Calculated properties

| Formula | Symmetry | Case | Theory | E_surf [J/m²] |
|---|---|---|---|---|
| tetragonal Co9Si4B2 | I-42m, No. 121 | (321) face | r2SCAN | 2.5 |